SrGaH$_5$ (space group R32, no. 155) by r2SCAN meta-GGA => density 3.51 g/cm³, cohesive energy 2.61 eV/atom
wurtzite-kesterite Cu$_2$ZnGeO$_4$ by r2SCAN meta-GGA => density 5.78 g/cm³, energy above competing phases 138 meV/atom, cohesive energy 4.22 eV/atom
PbSe$_6$Br$_2$ (space group C2/m, no. 12) by r2SCAN+rVV10 => density 5.09 g/cm³, energy above competing phases 64 meV/atom, cohesive energy 2.76 eV/atom
SbTeI (space group Pnma, no. 62) by r2SCAN+rVV10 => density 5.86 g/cm³, energy above competing phases -26 meV/atom, cohesive energy 2.51 eV/atom; vs experimental value: density 5.96 g/cm³ (298 K, X-ray)
MgF$_2$ (space group C2/m, no. 12) by r2SCAN+rVV10 => density 2.64 g/cm³, energy above competing phases 55 meV/atom, cohesive energy 5.01 eV/atom, states at Fermi level 0.00 per eV per atom; vs experimental value: MgF2 (P42/mnm): cohesive energy 4.91 eV per atom (heats of formation); MgF2 (sellaite, P42/mnm): density 3.148 g/cm³
Pt2BiSb (space group P-6m2) by r2SCAN meta-GGA => density 13.61 g/cm³, energy above competing phases 22 meV/atom, cohesive energy 4.39 eV/atom, states at Fermi level 0.46 per eV per atom
SnNbCl$_7$ (space group Cm, no. 8) by r2SCAN+rVV10 => density 3.07 g/cm³, energy above competing phases 35 meV/atom, cohesive energy 3.58 eV/atom
RbGaSe2 (space group C2/c) by r2SCAN meta-GGA => density 4.02 g/cm³, cohesive energy 3.28 eV/atom